Calculated properties

Task: estimate the harmonic transition-state theory on r2SCAN+rVV10//rev-vdW-DF2 result for the reaction HfCp2Cl2* + SiCl3* → HfCp2Cl* + SiCl4* on Si-terminated HfSi(210) (axes b < c < a) (remark: the same calculation in rev-vdW-DF2 missed its lab check on barriers; only an estimate, as no saddle converged; further bonds break past the saddle).
Answer: base-10 logarithm of the per-site forward rate constant in s⁻¹ at 200 °C and unit coverages -10.2, base-10 logarithm of the per-site forward rate constant in s⁻¹ at 300 °C and unit coverages -6.0 and base-10 logarithm of the per-site forward rate constant in s⁻¹ at 400 °C and unit coverages -3.1

Task: estimate the harmonic transition-state theory on RPBE//rev-vdW-DF2 result for the Si3H8* + F* → SiH3SiH2SiH2* + HF* reaction on the tetragonal polymorph of MoSi2, (110) surface, Mo/Si-terminated (remark: an adsorbate has partly split).
Answer: base-10 logarithm of the per-site forward rate constant in s⁻¹ at 200 °C and unit coverages 0.7, base-10 logarithm of the per-site forward rate constant in s⁻¹ at 300 °C and unit coverages 2.8 and base-10 logarithm of the per-site forward rate constant in s⁻¹ at 400 °C and unit coverages 4.4

Q: What does harmonic transition-state theory on rev-vdW-DF2 give for the reaction C2H4* → 2 CH2* on Al-terminated D023-ZrAl3(110) (remark: this method missed its lab check on barriers)?
A: The log10 of the rate constant of the forward reaction in s⁻¹ at 200 °C is -3.7, the log10 of the rate constant of the forward reaction in s⁻¹ at 300 °C is -0.7, the log10 of the rate constant of the forward reaction in s⁻¹ at 400 °C is 1.4, the common logarithm of the rate constant of the back reaction in s⁻¹ per site, at 300 °C and unit coverages is -6.5 and the log10 of the reactive uptake coefficient per gas-surface collision at T = 300 °C is -8.6.

Q: What does harmonic transition-state theory on rev-vdW-DF2 give for the splitting of surface-bound HI into hydrogen and iodine adatoms on the (110) face of molybdenum already carrying 3.6 PF3 per square nanometer (slab cell with a surface area of 1.12 nm²) (remark: this method missed its lab check on clean surfaces' barriers; the saddle is mainly another motion than the bond's breaking)?
A: The log10 of the rate constant of the forward reaction in s⁻¹ at 200 °C is 12.1, the log10 of the rate constant of the forward reaction in s⁻¹ at 300 °C is 12.2, the log10 of the rate constant of the forward reaction in s⁻¹ at 400 °C is 12.2 and the common logarithm of the rate constant of the back reaction in s⁻¹ per site, at 300 °C and unit coverages is -8.1.